interstitial H near the interface of Al2O3 on cation-terminated In0.5Ga0.5As(001), 7.3 Å into the In0.5Ga0.5As from interface 1, the upper cation-terminated (001) face of In0.5Ga0.5As against Al2O3, bonded to 1 As at charge +1, bonded to 1 Ga at charge -1; TASK (remark: one site in one model; the same calculation in HSE06 missed its lab check); ε(+1/-1) − E_VBM, In₀.₅Ga₀.₅As 0.64 eV